Computed values

Ba₂SrPbSe₄ (space group No. 10), (001) in-plane biaxial strain of +0.75%
functional: PET-OMat-S (machine-learned potential)
energy relative to the unstrained cell: 0.714 meV/atom
mean in-plane stress, positive in tension: 0.446 GPa

AcZn₂PN₄ (space group No. 121), (100) in-plane biaxial strain of +2.25%
functional: PET-MAD-S 1.6+D3(BJ) (machine-learned potential)
energy relative to the unstrained cell: 8.512 meV/atom
mean in-plane stress, positive in tension: 4.773 GPa

I₈BrCl₃ (space group No. 1), (100) in-plane biaxial strain of -2.25%
functional: rVV10
energy relative to the unstrained cell: 2.531 meV/atom
mean in-plane stress, positive in tension: -0.494 GPa

MgCN2 (space group R-3m), +1% biaxial strain in the (0001) plane
functional: r2SCAN
energy relative to the unstrained cell: 1.224 meV/atom
mean in-plane stress, positive in tension: 1.771 GPa

ordered Sc₀.₂₅Ga₀.₂₅Al₀.₅N (space group No. 25), +2% biaxial strain parallel to (001), zero out-of-plane strain
functional: PET-OMAD-S (machine-learned potential)
energy relative to the unstrained cell: 10.66 meV/atom
mean in-plane stress, positive in tension: 7.079 GPa

SrCa₂Ga₄ (space group No. 71), (001) in-plane biaxial strain of +3.6%
functional: PET-OMAD-S (machine-learned potential)
energy relative to the unstrained cell: 14.72 meV/atom
mean in-plane stress, positive in tension: 2.478 GPa

Ag₃As₁₁ (space group No. 8), (001) in-plane biaxial strain of +2%
functional: PBEsol
energy relative to the unstrained cell: 4.316 meV/atom

SrPdO₃ (space group No. 12), +2% biaxial strain parallel to (010), zero out-of-plane strain
functional: LDA
energy relative to the unstrained cell: 8.708 meV/atom
mean in-plane stress, positive in tension: 5.161 GPa

FrBiBr₆ (space group No. 148), (112̄0) in-plane biaxial strain of +1.5%
functional: PET-MAD-S 1.6 (machine-learned potential)
energy relative to the unstrained cell: 0.570 meV/atom
mean in-plane stress, positive in tension: 0.106 GPa

In₄Al₂AsSb₅ (space group No. 156), (0001) in-plane biaxial strain of -2%
functional: r2SCAN
energy relative to the unstrained cell: 8.711 meV/atom
mean in-plane stress, positive in tension: -2.244 GPa

Ag₄TiTe₄ (space group No. 121), (110) in-plane biaxial strain of -4.5%
functional: r2SCAN
energy relative to the unstrained cell: 27.48 meV/atom
mean in-plane stress, positive in tension: -3.509 GPa

CdGaAsS (space group No. 160), +2% biaxial strain parallel to (0001), zero out-of-plane strain
functional: PET-OMAD-S+D3(BJ) (machine-learned potential)
energy relative to the unstrained cell: 8.311 meV/atom
mean in-plane stress, positive in tension: 2.782 GPa

Hf₂GaN (space group No. 194), [11̄00] axis strained by +1.5%, remaining dimensions unchanged
functional: GAM
energy relative to the unstrained cell: 3.008 meV/atom
uniaxial stress, positive in tension: 4.311 GPa

Te (space group No. 152), strained +1.5% in shear between [0001] and [11̄00]
functional: LDA
remark: doubtful: it relaxed to a cell whose proportions differ from the given one's by over 8%
energy relative to the unstrained cell: 1.126 meV/atom
shear stress: 0.770 GPa

SiP (space group R-3m), +2% biaxial strain in the (0001) plane
functional: PET-OMAD-S+D3(BJ) (machine-learned potential)
energy relative to the unstrained cell: 8.324 meV/atom
mean in-plane stress, positive in tension: 3.520 GPa

Cs₂PoI₆ (space group No. 87), (001) in-plane biaxial strain of +4.5%
functional: PET-MAD-S 1.6 (machine-learned potential)
energy relative to the unstrained cell: 8.217 meV/atom
mean in-plane stress, positive in tension: 0.501 GPa